First-principles data

When Cu replacing Zn in scandium silver zinc fluoride ScAg2ZnF7 (Imm2) (1/4 substitution) is calculated with PBEsol (remark: doubtful), the calculated maximum gap around the Fermi energy is 0.952 eV.
When a two-dimensional (2D) nanosheet of W2SnS4Se2 (Cm) (2-layer slab) is calculated with r2SCAN+D3(BJ), the cleavage energy is 0.42 J/m2.
When the Ti-Zn-Al-Ga compound Ti12Zn2AlGa (Fm-3) is calculated with MS-B86bl (remark: doubtful: it includes the strain energy of another functional's geometry), the formation energy is -0.20 eV/atom.
When the neutral Al self-interstitial in zinc aluminum selenide ZnAl2Se4 (P-42m) (56-atom supercell, referenced to the pure elements) is calculated with MACE-MPA-0 (machine-learned potential), the energy of formation is 1.77 eV.